DFT results

Al4NiPtRh2 (space group R-3m); HISS; cell volume per atom: 13.0 Å3/atom
Ba10CaLa (space group I4/mmm), +2% biaxial strain in the (100) plane; HSE; cell volume per atom: 64.1 Å3/atom